DFT results

| Formula | Space group | Method | Remark | Energy relative to the P3221 phase [meV/atom] |
|---|---|---|---|---|
| gray Se | - | PBE+D3(BJ) | doubtful: it relaxed to a cell whose proportions differ from the given one's by over 8% | -0.01 |
| α-cristobalite SiO₂ | No. 92 | non-SCC DFTB (tight binding) | - | 1.77 |
| cinnabar HgTe | P3121 | r²SCAN | - | -0.10 |
| Te | No. 51 | SevenNet-0 (machine-learned potential) | - | 0.00 |